Relaxed structures from a DFT study of one Ar atom in amorphous WO3

They can include metastable forms, forms that only their symmetry keeps from distorting, and reference structures, such as a clean host or a free molecule. Many lattices were held, and may come from another functional. Learned potentials proposed many of the starting structures, and made any amorphous part.

A cell of the film with one added Ar (1 Ar, 81 O and 27 W atoms), relaxed in r2SCAN+rVV10:
109
Lattice="13.3709 -1.4436 -0.6375 -1.4466 11.2492 -0.8458 -0.6031 -0.8131 14.2125" pbc="T T T"
O 10.475 9.125 -0.864
W 4.999 8.322 -0.682
O 6.478 4.564 -0.602
O 1.651 6.708 -0.648
O 10.9 0.503 -0.52
O -0.298 8.335 -0.354
O 12.224 4.428 -0.341
W 1.428 8.787 -0.116
O 5.727 6.993 0.066
O 3.33 8.449 0.134
O 5.835 9.744 0.182
O 1.926 1.938 0.264
W 7.03 0.32 0.426
O 1.36 10.529 0.417
O 4.405 2.777 0.671
W 3.565 1.145 1.05
O 5.272 0.452 1.306
O 7.95 1.113 1.602
O 1.314 8.286 1.862
O 6.198 7.389 2.697
O 3.066 1.442 2.763
O 3.391 9.775 3.07
W 1.789 9.259 3.316
O 2.218 -0.482 4.339
O 3.181 3.348 4.409
W 6.145 7.068 4.359
O 4.431 5.95 4.469
O 6.891 5.353 4.582
W 2.522 1.431 4.706
O 1.695 8.289 4.826
O 7.703 7.843 5.011
O 5.074 8.541 5.109
O 0.965 1.876 5.231
W 3.643 4.676 5.498
O 2.068 5.771 5.498
O 7.966 3.147 5.928
O -0.406 6.847 5.888
O 3.511 1.219 6.094
O 5.254 4.128 6.203
W 7.174 4.583 6.33
W 1.178 7.146 6.409
O 8.523 5.87 6.516
O 5.924 6.728 6.692
Ar 11.132 0.367 6.925
W 8.113 7.73 6.925
W 4.927 8.329 6.947
O 3.268 7.675 6.98
O 9.645 8.442 7.081
O 2.842 4.191 7.162
O 6.855 9.035 7.198
O 0.809 8.843 7.29
O 4.555 10.044 7.639
O 1.211 6.07 7.982
O 7.176 4.515 8.247
O 8.147 0.703 8.332
O 11.823 4.209 8.262
O 0.514 3.442 8.515
W -0.02 9.846 8.607
W 1.862 4.449 8.73
O 7.787 7.031 8.726
O 5.133 7.839 8.946
O 0.179 -0.337 9.028
O 5.29 1.239 9.128
O -1.139 8.35 9.089
O 2.756 0.095 9.187
W 11.457 5.476 9.332
O 3.023 2.917 9.386
O 9.668 5.409 9.436
O 3.429 5.683 9.419
W 7.023 0.122 9.456
W 7.569 5.54 9.798
W 3.74 1.386 10.01
O 5.833 5.656 10.277
W 4.348 6.954 10.251
O 0.607 9.862 10.337
O 2.938 8.226 10.357
O 7.913 -0.948 10.567
O 1.437 4.828 10.665
O 7.225 1.494 10.822
O 7.923 3.978 10.79
O 11.052 7.279 10.922
O 8.718 9.005 10.974
O 4.433 -0.219 11.125
W 2.301 9.732 11.335
O 9.682 0.815 11.358
O 8.03 6.553 11.351
O 2.185 1.417 11.487
O 4.641 2.34 11.493
O 10.343 3.333 11.497
O -1.071 6.332 11.525
W 8.653 2.449 11.563
O 5.228 7.606 11.836
W 9.585 7.495 11.872
O 3.264 6.167 12.121
O -0.495 0.789 12.265
W 9.336 -0.704 12.35
W 1.942 4.889 12.411
O 1.178 8.407 12.384
W 11.263 4.617 12.546
O 3.682 9.476 12.495
W 0.909 1.636 12.735
O 0.529 3.406 12.707
O 9.872 5.694 12.882
O 8.281 2.476 13.217
O 3.102 3.696 13.152
O 7.724 -0.82 13.256
W 4.757 2.525 13.305
O 3.079 -0.264 13.424
O 5.792 0.99 13.595

A cell of the film with one added Ar (1 Ar, 81 O and 27 W atoms), relaxed in r2SCAN+rVV10:
109
Lattice="13.3709 -1.4436 -0.6375 -1.4466 11.2492 -0.8458 -0.6031 -0.8131 14.2125" pbc="T T T"
O 10.48 9.131 -0.858
W 5.004 8.325 -0.673
O 6.48 4.565 -0.589
O 1.655 6.709 -0.635
O 10.907 0.504 -0.512
O 12.224 4.43 -0.333
O -0.294 8.337 -0.345
W 1.432 8.787 -0.106
O 5.733 6.995 0.072
O 3.335 8.45 0.145
O 5.84 9.745 0.193
O 1.93 1.939 0.273
W 7.036 0.322 0.438
O 1.364 10.53 0.427
O 4.409 2.778 0.682
W 3.57 1.145 1.059
O 5.278 0.454 1.319
O 7.957 1.114 1.613
O 1.315 8.286 1.872
O 6.177 7.394 2.702
Ar 11.086 -0.552 2.824
O 3.067 1.443 2.772
O 3.378 9.788 3.087
W 1.777 9.264 3.327
O 2.198 -0.481 4.341
O 3.165 3.349 4.419
W 6.128 7.071 4.364
O 4.418 5.95 4.476
O 6.877 5.357 4.585
W 2.493 1.434 4.706
O 1.683 8.292 4.836
O 7.687 7.847 5.012
O 5.059 8.544 5.117
O 0.925 1.883 5.195
W 3.632 4.677 5.507
O 2.059 5.775 5.511
O 7.955 3.154 5.932
O -0.415 6.848 5.907
O 3.451 1.225 6.115
O 5.245 4.13 6.21
W 7.164 4.59 6.334
W 1.171 7.15 6.422
O 8.515 5.878 6.515
O 5.914 6.73 6.698
W 8.106 7.737 6.925
O 3.259 7.68 6.992
W 4.918 8.332 6.955
O 9.632 8.464 7.065
O 2.835 4.194 7.173
O 6.845 9.037 7.202
O 0.803 8.849 7.299
O 4.553 10.048 7.65
O 1.207 6.072 7.996
O 8.156 0.697 8.341
O 11.829 4.214 8.271
O 7.175 4.522 8.251
O 0.51 3.445 8.526
W -0.019 9.852 8.621
W 1.858 4.452 8.743
O 7.792 7.037 8.728
O 0.178 -0.331 9.049
O 5.132 7.84 8.954
O 5.292 1.244 9.137
O -1.138 8.355 9.1
O 2.758 0.098 9.199
W 11.46 5.48 9.342
O 3.022 2.919 9.397
O 9.67 5.412 9.441
O 3.429 5.684 9.428
W 7.027 0.123 9.464
W 7.573 5.546 9.802
W 3.743 1.39 10.02
O 5.837 5.66 10.283
W 4.351 6.954 10.26
O 0.611 9.864 10.349
O 2.941 8.227 10.367
O 7.913 -0.947 10.577
O 1.437 4.83 10.678
O 7.228 1.497 10.828
O 7.926 3.982 10.791
O 11.054 7.282 10.928
O 8.722 9.008 10.981
O 4.437 -0.217 11.135
W 2.307 9.733 11.344
O 9.683 0.819 11.37
O 8.032 6.556 11.356
O 2.188 1.419 11.498
O 4.644 2.342 11.504
O 10.345 3.337 11.503
O -1.069 6.334 11.535
W 8.655 2.454 11.569
O 5.231 7.607 11.845
W 9.588 7.499 11.879
O 3.268 6.167 12.131
O -0.493 0.791 12.276
W 9.34 -0.701 12.36
W 1.945 4.89 12.423
O 1.184 8.409 12.395
O 3.688 9.477 12.506
W 11.265 4.62 12.553
W 0.911 1.638 12.746
O 0.532 3.408 12.718
O 9.874 5.699 12.888
O 8.281 2.484 13.223
O 3.106 3.697 13.163
O 7.729 -0.817 13.267
W 4.761 2.526 13.317
O 3.086 -0.263 13.435
O 5.797 0.991 13.607

A cell of the film with one added Ar (1 Ar, 81 O and 27 W atoms), relaxed in r2SCAN+rVV10:
109
Lattice="13.3709 -1.4436 -0.6375 -1.4466 11.2492 -0.8458 -0.6031 -0.8131 14.2125" pbc="T T T"
O 10.457 9.129 -0.853
W 4.985 8.331 -0.686
O 6.464 4.574 -0.611
O 10.884 0.516 -0.518
O -0.312 8.346 -0.36
O 12.215 4.436 -0.346
W 1.414 8.797 -0.123
O 5.711 7.002 0.064
O 3.315 8.458 0.128
O 5.82 9.753 0.178
O 1.912 1.948 0.255
W 7.015 0.33 0.422
O 1.347 10.539 0.411
O 4.392 2.787 0.662
W 3.55 1.156 1.042
O 5.258 0.462 1.3
O 7.934 1.123 1.598
O 1.296 8.29 1.853
O 6.189 7.409 2.695
O 3.057 1.461 2.753
O 3.391 9.746 3.064
W 1.78 9.258 3.308
Ar 11.41 8.183 4.24
O 2.237 -0.466 4.322
O 3.174 3.362 4.404
W 6.134 7.086 4.356
O 4.422 5.966 4.465
O 6.883 5.373 4.577
W 2.525 1.444 4.701
O 1.667 8.291 4.82
O 7.69 7.864 5.011
O 5.06 8.556 5.108
O 0.964 1.871 5.229
W 3.635 4.69 5.494
O 2.057 5.78 5.493
O 7.961 3.169 5.922
O -0.424 6.832 5.89
O 3.516 1.233 6.087
O 5.248 4.144 6.197
W 7.167 4.603 6.326
W 1.159 7.151 6.403
O 8.514 5.893 6.514
O 5.911 6.742 6.688
W 8.097 7.752 6.926
W 4.909 8.34 6.945
O 3.25 7.686 6.975
O 9.621 8.483 7.078
O 2.836 4.203 7.157
O 6.834 9.049 7.199
O 0.784 8.848 7.279
O 4.539 10.055 7.639
O 1.2 6.077 7.979
O 7.168 4.532 8.242
O 8.144 0.703 8.327
O 11.813 4.226 8.258
O 0.503 3.451 8.499
W -0.034 9.857 8.598
W 1.851 4.456 8.724
O 7.777 7.047 8.726
O 5.119 7.847 8.942
O 0.168 -0.323 9.019
O 5.282 1.249 9.121
O -1.159 8.368 9.086
O 2.748 0.101 9.176
W 11.445 5.491 9.33
O 3.011 2.923 9.378
O 9.656 5.422 9.434
O 3.419 5.688 9.415
W 7.015 0.129 9.451
W 7.559 5.554 9.796
W 3.73 1.393 10.001
W 4.334 6.962 10.248
O 5.823 5.667 10.274
O 0.596 9.871 10.327
O 2.924 8.232 10.352
O 7.901 -0.94 10.566
O 1.423 4.835 10.658
O 7.215 1.504 10.814
O 7.913 3.989 10.783
O 11.039 7.29 10.93
O 8.707 9.014 10.981
O 4.423 -0.211 11.118
W 2.288 9.742 11.328
O 9.67 0.824 11.358
O 8.018 6.562 11.352
O 2.173 1.425 11.476
O 4.628 2.348 11.485
O 10.332 3.342 11.492
O -1.083 6.342 11.522
W 8.642 2.459 11.558
O 5.215 7.613 11.833
W 9.571 7.504 11.879
O 3.251 6.175 12.116
O -0.507 0.796 12.257
W 9.323 -0.693 12.352
W 1.928 4.897 12.404
O 1.163 8.417 12.377
W 11.251 4.626 12.542
O 3.669 9.484 12.49
W 0.897 1.644 12.725
O 0.515 3.413 12.697
O 9.858 5.699 12.884
O 3.088 3.704 13.144
O 8.267 2.487 13.211
O 7.71 -0.811 13.253
W 4.744 2.534 13.297
O 3.066 -0.254 13.415
O 5.779 0.999 13.588
O 1.033 5.904 13.557

A cell of the film with one added Ar (1 Ar, 81 O and 27 W atoms), relaxed in r2SCAN+rVV10:
109
Lattice="13.3709 -1.4436 -0.6375 -1.4466 11.2492 -0.8458 -0.6031 -0.8131 14.2125" pbc="T T T"
O 10.492 9.1 -0.832
O 6.491 4.541 -0.583
O 1.671 6.679 -0.615
W 5.023 8.294 -0.647
O 10.917 0.479 -0.488
O 12.237 4.405 -0.305
O -0.276 8.309 -0.322
W 1.451 8.758 -0.084
O 5.755 6.966 0.101
O 3.354 8.418 0.168
O 5.857 9.717 0.216
O 1.949 1.909 0.292
O 1.384 10.501 0.449
W 7.052 0.294 0.458
O 4.427 2.749 0.702
W 3.587 1.117 1.079
O 5.295 0.425 1.338
Ar 8.804 5.545 1.538
O 7.974 1.09 1.63
O 1.335 8.257 1.894
O 6.192 7.381 2.73
O 3.089 1.416 2.792
O 3.416 9.739 3.103
W 1.811 9.229 3.348
O 2.244 -0.509 4.369
O 3.198 3.324 4.439
W 6.15 7.052 4.391
O 4.44 5.93 4.503
O 6.9 5.336 4.606
W 2.545 1.405 4.735
O 1.711 8.259 4.858
O 7.71 7.825 5.039
O 5.082 8.522 5.146
O 0.985 1.847 5.255
W 3.656 4.652 5.53
O 2.079 5.743 5.53
O 7.98 3.133 5.949
O -0.395 6.82 5.922
O 3.53 1.196 6.124
O 5.269 4.108 6.234
W 7.188 4.568 6.354
W 1.19 7.12 6.441
O 8.537 5.855 6.541
O 5.938 6.706 6.722
O 3.28 7.647 7.016
W 8.125 7.714 6.952
W 4.937 8.305 6.984
O 9.651 8.442 7.095
O 2.858 4.167 7.194
O 6.864 9.013 7.23
O 0.822 8.817 7.32
O 4.569 10.019 7.679
O 1.225 6.042 8.015
O 11.844 4.18 8.296
O 7.198 4.495 8.273
O 8.172 0.67 8.361
O 0.529 3.416 8.541
W 0 9.819 8.642
W 1.876 4.423 8.763
O 7.811 7.011 8.754
O 5.152 7.81 8.979
O 0.195 -0.365 9.075
O -1.118 8.32 9.122
O 2.775 0.063 9.216
O 5.309 1.214 9.156
O 3.037 2.887 9.415
W 11.478 5.447 9.365
W 7.045 0.098 9.488
O 9.687 5.382 9.465
O 3.449 5.652 9.452
W 7.594 5.516 9.824
W 3.758 1.357 10.038
O 5.856 5.63 10.306
W 4.37 6.922 10.284
O 2.96 8.194 10.391
O 0.629 9.83 10.37
O 7.932 -0.972 10.601
O 1.453 4.8 10.697
O 7.246 1.472 10.848
O 7.944 3.955 10.819
O 11.071 7.252 10.953
O 8.739 8.982 11.004
O 4.455 -0.249 11.153
O 9.701 0.792 11.391
O 8.052 6.53 11.38
W 2.326 9.703 11.365
O 2.202 1.386 11.514
O 4.657 2.308 11.522
O 10.363 3.31 11.528
W 8.674 2.426 11.595
O -1.05 6.306 11.558
W 9.604 7.472 11.902
O 5.249 7.574 11.87
O 3.287 6.133 12.155
O -0.477 0.759 12.298
W 9.355 -0.729 12.381
W 1.961 4.859 12.442
O 1.203 8.378 12.417
O 3.706 9.447 12.527
W 11.282 4.593 12.579
O 0.545 3.377 12.735
W 0.927 1.608 12.764
O 9.892 5.671 12.912
O 8.298 2.451 13.247
O 3.117 3.661 13.181
O 7.743 -0.848 13.286
W 4.775 2.495 13.333
O 3.105 -0.292 13.454
O 5.813 0.963 13.625

A cell of the film with one added Ar (1 Ar, 81 O and 27 W atoms), relaxed in r2SCAN+rVV10:
109
Lattice="13.3709 -1.4436 -0.6375 -1.4466 11.2492 -0.8458 -0.6031 -0.8131 14.2125" pbc="T T T"
O 10.462 9.136 -0.87
W 4.997 8.328 -0.69
O 6.475 4.569 -0.608
O 10.895 0.514 -0.533
O -0.301 8.342 -0.354
O 12.214 4.437 -0.339
W 1.426 8.792 -0.121
O 5.726 6.998 0.056
O 3.329 8.454 0.128
O 5.835 9.749 0.173
O 1.925 1.944 0.261
W 7.029 0.326 0.417
O 1.359 10.533 0.413
O 4.404 2.781 0.664
W 3.564 1.15 1.045
O 5.272 0.458 1.3
O 7.95 1.119 1.59
O 1.315 8.288 1.857
O 6.18 7.391 2.689
O 3.067 1.445 2.759
O 3.386 9.782 3.069
W 1.784 9.262 3.312
O 2.21 -0.48 4.331
O 3.171 3.349 4.405
W 6.13 7.07 4.351
O 4.419 5.951 4.465
O 6.881 5.356 4.573
W 2.509 1.433 4.698
O 1.688 8.29 4.821
O 7.688 7.848 5
O 5.06 8.543 5.102
O 0.946 1.879 5.207
W 3.634 4.677 5.495
O 2.057 5.771 5.493
Ar 11.384 2.197 5.621
O 7.964 3.156 5.919
O -0.417 6.852 5.882
O 3.485 1.223 6.094
O 5.248 4.132 6.197
W 7.168 4.59 6.322
W 1.168 7.147 6.403
O 8.516 5.879 6.505
O 5.915 6.732 6.684
W 8.103 7.739 6.912
W 4.915 8.332 6.94
O 3.258 7.676 6.976
O 9.629 8.466 7.056
O 2.833 4.193 7.158
O 6.842 9.039 7.189
O 0.801 8.844 7.286
O 4.547 10.049 7.63
O 1.198 6.069 7.975
O 7.174 4.522 8.238
O 8.147 0.698 8.312
O 11.827 4.217 8.269
O 0.506 3.442 8.512
W -0.024 9.852 8.601
W 1.852 4.451 8.727
O 7.786 7.039 8.716
O 5.125 7.844 8.939
O 0.175 -0.332 9.02
O 5.286 1.244 9.118
O -1.146 8.359 9.086
O 2.752 0.099 9.181
W 11.455 5.487 9.334
W 7.021 0.127 9.441
O 3.017 2.921 9.382
O 9.665 5.417 9.431
O 3.422 5.686 9.412
W 7.566 5.549 9.789
W 3.737 1.391 10.003
W 4.341 6.958 10.244
O 5.83 5.663 10.266
O 0.603 9.868 10.331
O 2.931 8.229 10.351
O 7.908 -0.941 10.555
O 1.429 4.833 10.661
O 7.226 1.504 10.801
O 7.921 3.988 10.782
O 11.048 7.288 10.92
O 8.715 9.014 10.964
O 4.43 -0.214 11.119
O 9.679 0.823 11.345
O 8.024 6.562 11.343
W 2.297 9.737 11.328
O 2.184 1.422 11.482
O 4.639 2.345 11.485
O 10.34 3.342 11.495
O -1.075 6.342 11.528
W 8.651 2.456 11.552
O 5.223 7.61 11.827
W 9.578 7.504 11.866
O 3.26 6.17 12.114
W 9.331 -0.695 12.338
O -0.495 0.791 12.262
W 1.938 4.893 12.406
O 1.174 8.412 12.379
W 11.256 4.627 12.547
O 3.679 9.48 12.488
W 0.908 1.64 12.731
O 0.526 3.409 12.702
O 9.866 5.705 12.879
O 3.099 3.7 13.145
O 7.72 -0.815 13.244
O 8.273 2.476 13.204
W 4.754 2.53 13.298
O 3.076 -0.26 13.419
O 5.788 0.994 13.585
O 1.044 5.9 13.561

A cell of the film (81 O and 27 W atoms), relaxed in r2SCAN+rVV10:
108
Lattice="13.3709 -1.4436 -0.6375 -1.4466 11.2492 -0.8458 -0.6031 -0.8131 14.2125" pbc="T T T"
O 10.419 9.121 -0.846
W 4.917 8.278 -0.695
O 6.619 4.52 -0.586
O 10.817 0.499 -0.524
O 12.2 4.404 -0.398
O -0.34 8.335 -0.342
W 1.385 8.806 -0.114
O 5.677 6.955 0.028
O 3.253 8.403 0.144
O 5.754 9.71 0.139
W 7.01 0.303 0.39
O 1.361 10.541 0.441
O 1.893 1.936 0.554
O 4.415 2.758 0.636
W 3.565 1.17 1.14
O 5.261 0.432 1.274
O 7.946 1.073 1.567
O 1.244 8.294 1.871
O 6.204 7.341 2.73
O 3.221 1.412 2.882
O 3.368 9.712 3.077
W 1.754 9.237 3.331
O 2.223 -0.479 4.394
O 3.175 3.331 4.448
W 6.133 7.043 4.396
O 4.411 5.937 4.502
O 6.869 5.327 4.647
W 2.533 1.42 4.788
O 1.648 8.257 4.831
O 7.685 7.816 5.065
O 5.054 8.516 5.128
O 0.963 1.877 5.26
W 3.61 4.672 5.53
O 2.021 5.75 5.498
O -0.456 6.834 5.903
O 7.915 3.134 6.027
O 3.478 1.23 6.206
O 5.208 4.132 6.272
W 7.128 4.578 6.407
W 1.132 7.111 6.422
O 8.483 5.858 6.598
O 5.889 6.716 6.736
O 3.223 7.644 6.981
W 8.067 7.723 6.988
W 4.878 8.311 6.965
O 2.772 4.176 7.165
O 9.593 8.445 7.168
O 6.804 9.024 7.233
O 0.783 8.823 7.293
O 4.514 10.031 7.633
O 1.148 6.035 7.994
O 11.735 4.315 8.234
O 8.132 0.659 8.253
O 7.111 4.521 8.329
W -0.047 9.886 8.55
O 0.472 3.402 8.554
W 1.817 4.415 8.75
O 7.705 7.041 8.787
O 0.188 -0.304 8.867
O 5.041 7.836 8.972
O 5.316 1.214 9.144
O -1.21 8.441 9.081
O 2.772 0.104 9.156
O 3.058 2.94 9.343
W 11.39 5.563 9.333
W 7.02 0.118 9.409
O 3.336 5.699 9.425
O 9.6 5.469 9.488
W 7.5 5.555 9.872
W 3.736 1.404 10.003
O 5.749 5.677 10.347
W 4.265 6.945 10.281
O 2.835 8.265 10.341
O 0.536 9.927 10.308
O 7.901 -0.938 10.55
O 7.277 1.517 10.744
O 1.417 4.719 10.716
O 7.895 4.017 10.869
O 11.02 7.292 10.945
O 8.722 9.016 10.958
O 4.411 -0.204 11.147
O 9.695 0.801 11.333
W 2.215 9.744 11.289
O 2.301 1.441 11.391
O 10.347 3.345 11.434
O 7.948 6.599 11.411
O 4.716 2.385 11.477
W 8.678 2.445 11.542
O -1.102 6.38 11.491
O 5.13 7.687 11.834
W 9.541 7.499 11.886
O 3.201 6.192 12.095
W 9.295 -0.712 12.318
O -0.185 0.541 12.396
O 1.088 8.443 12.388
W 11.247 4.63 12.516
W 1.931 4.795 12.456
O 3.513 9.542 12.519
O 0.847 3.156 12.848
W 1.229 1.344 12.88
O 9.834 5.676 12.861
O 7.673 -0.882 13.212
O 8.329 2.398 13.2
O 3.296 3.834 13.208
W 4.823 2.561 13.287
O 2.792 -0.103 13.354
O 0.985 5.847 13.518
O 5.788 0.967 13.57

A cell of the film (81 O and 27 W atoms), relaxed in r2SCAN+rVV10:
108
Lattice="12.829 -0.6131 0.3698 -0.6221 13.4066 -0.1375 0.381 -0.1346 13.0715" pbc="T T T"
O 5.021 0.073 0.193
O 6.437 2.183 0.239
O 1.447 8.76 0.422
O 5.065 10.692 0.465
O 9.015 1.388 0.577
W 10.399 0.102 0.728
W 8.018 2.991 0.802
O 8.849 7.314 0.794
O -0.144 10.901 1.032
O 2.111 6.145 1.109
W 10.177 8.341 1.096
O 10.984 12.224 1.333
O 6.216 7.428 1.361
O 3.883 8.451 1.44
O 2.847 11.729 1.503
O 6.999 4.531 1.558
W 5.7 1.183 1.811
W 2.262 7.682 1.824
O 8.367 12.413 1.791
O 9.748 9.831 2.034
O 9.355 3.433 2.238
O 7.076 10.014 2.152
W 5.532 9.047 2.304
O 10.747 1.004 2.531
O 4.3 2.075 2.548
W 6.508 6.002 2.497
O 10.997 7.484 2.464
O 4.998 13.05 2.513
O 7.123 1.865 2.604
O 0.744 8.246 2.791
W 11.558 11.214 2.823
O 4.53 10.415 3.065
W 8.233 11.24 3.128
O -0.144 12.874 3.167
O 4.986 5.535 3.365
W 3.257 11.763 3.373
W 10.281 2.453 3.471
O 2.937 7.146 3.509
O 3.124 0.12 3.627
O 7.8 6.302 3.572
O 5.713 8.192 3.774
O 11.821 9.595 3.798
O 10.006 11.663 3.77
O 1.957 10.814 3.916
O 11.77 3.277 4.157
W 12.062 7.787 4.224
O 7.195 12.058 4.198
W 3.361 1.826 4.334
O 12.039 5.889 4.428
O 3.671 3.647 4.462
O 1.492 5.128 4.502
W 3.232 5.534 4.459
O 8.279 9.656 4.483
O 9.251 2.001 4.744
O 1.649 1.935 4.885
O 4.209 12.236 4.968
O 10.291 7.702 5.147
O 0.03 8.634 5.411
W 12.248 4.493 5.649
O 11.859 0.471 5.674
O 4.306 1.281 5.696
W 8.84 8.584 5.789
O 3.834 9.245 5.936
O 3.607 6.045 6.03
O 0.166 3.584 6.224
O 11.535 10.722 6.193
W 0.253 1.728 6.29
O 7.608 7.508 6.256
O 10.699 4.488 6.353
O 0.153 6.347 6.562
O 2.122 11.349 6.686
W 4.394 12.955 6.677
O 1.266 0.388 7.024
O 6.497 0.327 7.07
O 9.329 9.556 7.273
W 3.189 10.032 7.297
W 0.144 7.913 7.55
O 4.658 11.329 7.502
O 1.725 8.759 7.619
W 11.049 10.388 7.783
O 3.733 0.137 8.025
O 11.626 8.565 8.02
O 10.022 12.068 8.01
O -0.25 11.691 8.229
O 12.107 1.238 8.346
W 1.439 12.676 8.395
O 3.853 9.295 8.988
O -0.003 7.227 9.099
W 11.035 0.046 9.266
O 2.276 11.315 9.27
O 1.645 0.336 9.788
O 9.601 0.777 9.825
O 10.309 10.209 9.886
O 11.205 12.624 10.48
W 3.238 9.853 10.641
O 1.441 9.271 10.882
O 4.43 11.288 11.106
W 10.703 10.799 11.506
O 3.982 8.648 11.587
O 12.444 10.538 11.887
O 2.419 10.965 12.313
O 9.62 12.119 12.343
O 8.943 3.723 12.525
O 10.101 9.449 12.492
W 0.777 9.834 12.612
O 11.964 0.823 12.92
O 12.134 8.09 13.008
W 4.216 11.634 12.97

A cell of the film with one added Ar (1 Ar, 81 O and 27 W atoms), relaxed in r2SCAN+rVV10:
109
Lattice="12.829 -0.6131 0.3698 -0.6221 13.4066 -0.1375 0.381 -0.1346 13.0715" pbc="T T T"
O 5.052 0.077 0.187
O 6.437 2.202 0.234
Ar 1.733 0.9 0.404
O 1.45 8.781 0.424
O 5.082 10.699 0.454
O 9.008 1.396 0.58
W 10.395 0.113 0.725
W 8.019 3.006 0.796
O 8.853 7.328 0.786
O -0.135 10.928 1.028
O 2.126 6.164 1.093
W 10.183 8.353 1.094
O 6.218 7.441 1.35
O 10.987 12.243 1.332
O 3.886 8.473 1.439
O 7.005 4.549 1.546
O 2.866 11.73 1.497
W 5.703 1.198 1.806
W 2.268 7.697 1.817
O 8.369 12.425 1.79
O 9.757 9.846 2.03
O 7.087 10.02 2.147
O 9.359 3.448 2.23
W 5.54 9.058 2.301
O 10.752 1.021 2.524
O 4.297 2.086 2.538
W 6.511 6.017 2.489
O 10.995 7.493 2.464
O 5.001 13.068 2.514
O 7.12 1.887 2.602
O 0.743 8.243 2.785
W 11.561 11.228 2.821
O 4.548 10.429 3.067
W 8.236 11.25 3.126
O -0.143 12.886 3.172
O 4.991 5.541 3.356
W 3.266 11.773 3.367
W 10.285 2.469 3.464
O 2.944 7.156 3.5
O 3.125 0.126 3.617
O 7.805 6.314 3.562
O 5.721 8.193 3.766
O 11.83 9.606 3.789
O 10.008 11.675 3.769
O 1.968 10.817 3.905
O 11.774 3.291 4.153
W 12.066 7.797 4.221
O 7.195 12.067 4.193
W 3.356 1.835 4.322
O 3.665 3.656 4.45
O 12.035 5.9 4.431
O 1.495 5.147 4.503
W 3.237 5.545 4.451
O 8.282 9.668 4.481
O 9.253 2.016 4.735
O 1.643 1.94 4.871
O 4.211 12.249 4.965
O 10.295 7.718 5.145
O 0.035 8.646 5.407
W 12.252 4.503 5.648
O 11.855 0.484 5.667
O 4.299 1.292 5.688
W 8.841 8.595 5.786
O 3.838 9.26 5.934
O 3.621 6.054 6.02
O 0.174 3.593 6.22
O 7.61 7.515 6.248
O 11.531 10.726 6.188
W 0.251 1.737 6.283
O 10.705 4.489 6.355
O 0.153 6.358 6.564
O 2.124 11.364 6.681
W 4.39 12.97 6.673
O 1.263 0.396 7.018
O 6.491 0.345 7.068
O 9.326 9.564 7.274
W 3.191 10.047 7.294
W 0.146 7.925 7.549
O 4.657 11.346 7.5
O 1.726 8.775 7.613
W 11.047 10.396 7.779
O 3.729 0.152 8.022
O 11.625 8.572 8.016
O 10.021 12.077 8.004
O -0.25 11.7 8.223
O 12.103 1.248 8.338
W 1.437 12.687 8.391
O 3.854 9.307 8.983
O 0.007 7.243 9.1
W 11.032 0.056 9.259
O 2.276 11.327 9.266
O 1.641 0.346 9.786
O 9.596 0.787 9.814
O 10.31 10.22 9.882
O 11.201 12.637 10.475
W 3.239 9.863 10.637
O 1.442 9.285 10.88
O 4.438 11.294 11.1
W 10.704 10.811 11.502
O 3.98 8.655 11.582
O 12.447 10.555 11.885
O 2.428 10.977 12.307
O 9.619 12.127 12.341
O 8.952 3.729 12.515
O 10.105 9.46 12.487
W 0.783 9.857 12.61
O 11.948 0.84 12.906
O 12.141 8.109 13.011
W 4.232 11.644 12.964

A cell of the film with one added Ar (1 Ar, 81 O and 27 W atoms), relaxed in r2SCAN+rVV10:
109
Lattice="12.829 -0.6131 0.3698 -0.6221 13.4066 -0.1375 0.381 -0.1346 13.0715" pbc="T T T"
O 5.047 0.069 0.18
O 6.461 2.181 0.23
O 1.452 8.772 0.422
O 5.072 10.687 0.451
O 9.048 1.403 0.558
W 10.422 0.112 0.729
W 8.035 2.996 0.79
O 8.851 7.325 0.784
O -0.133 10.916 1.03
O 2.124 6.149 1.106
W 10.181 8.348 1.095
O 11 12.232 1.342
O 6.221 7.429 1.363
O 3.888 8.452 1.438
O 2.853 11.733 1.483
O 7.001 4.522 1.554
Ar 1.272 2.515 1.7
W 5.74 1.165 1.804
W 2.265 7.689 1.817
O 8.381 12.423 1.785
O 9.753 9.84 2.033
O 7.077 10.026 2.148
O 9.365 3.444 2.231
W 5.539 9.049 2.303
O 10.753 1.012 2.534
O 4.365 2.075 2.549
W 6.509 5.995 2.49
O 10.99 7.485 2.463
O 5.012 13.03 2.501
O 7.177 1.829 2.585
O 0.736 8.228 2.785
W 11.565 11.218 2.83
O 4.525 10.415 3.057
W 8.238 11.25 3.122
O -0.14 12.875 3.184
O 4.984 5.543 3.356
W 3.258 11.768 3.352
W 10.276 2.46 3.473
O 2.939 7.164 3.508
O 3.124 0.131 3.589
O 7.797 6.293 3.57
O 5.723 8.206 3.777
O 11.831 9.595 3.792
O 10.011 11.667 3.772
O 1.953 10.823 3.892
O 11.762 3.283 4.162
W 12.061 7.785 4.225
O 7.2 12.073 4.188
W 3.354 1.83 4.306
O 3.634 3.656 4.407
W 3.22 5.545 4.444
O 12.017 5.891 4.437
O 1.477 5.153 4.502
O 8.276 9.669 4.481
O 9.24 2.012 4.743
O 1.66 1.912 4.925
O 4.196 12.246 4.953
O 10.287 7.717 5.144
O 0.031 8.633 5.409
O 11.847 0.49 5.655
O 4.322 1.302 5.657
W 12.239 4.494 5.657
W 8.833 8.593 5.784
O 3.826 9.249 5.931
O 3.613 6.032 6.018
O 0.166 3.585 6.22
O 7.601 7.513 6.242
O 11.534 10.708 6.195
W 0.238 1.728 6.287
O 10.692 4.479 6.365
O 0.142 6.347 6.572
O 2.107 11.346 6.673
W 4.381 12.963 6.661
O 1.213 0.365 7.034
O 6.48 0.34 7.064
O 9.317 9.556 7.276
W 3.179 10.037 7.29
O 4.645 11.342 7.491
W 0.138 7.913 7.558
O 1.717 8.764 7.617
W 11.041 10.379 7.784
O 3.704 0.148 7.99
O 11.609 8.551 8.02
O 10.024 12.065 7.997
O -0.256 11.668 8.238
O 12.075 1.254 8.336
W 1.424 12.67 8.386
O 3.853 9.296 8.977
O 0.003 7.233 9.11
W 11.019 0.048 9.254
O 2.281 11.312 9.252
O 1.645 0.325 9.788
O 9.577 0.761 9.815
O 10.3 10.215 9.884
O 11.201 12.634 10.465
W 3.238 9.853 10.63
O 1.441 9.275 10.879
O 4.436 11.285 11.092
W 10.706 10.807 11.501
O 3.98 8.648 11.578
O 12.448 10.546 11.881
O 2.425 10.972 12.299
O 9.637 12.132 12.344
O 8.957 3.736 12.516
O 10.104 9.461 12.49
W 0.782 9.849 12.61
O 12.001 0.824 12.93
O 12.139 8.104 13.011
W 4.229 11.635 12.955
